DFT results

amorphous InGaZnO4, O atom (bonded to 1 In, 1 Ga and 1 Zn; 3.79 Å from the defect) at an O vacancy holding one H (charge +1; as H on metal; the missing O was bonded to 2 In and 1 Ga; nearest metals Ga at 1.9 Å, In at 2.1 Å, In at 2.7 Å, In at 3.5 Å and In at 3.6 Å) by HSE06 on r2SCAN geometries (remark: such values missed their lab check; a learned potential made the glass) -> nuclear quadrupole coupling constant C_Q of ¹⁷O 5.04 MHz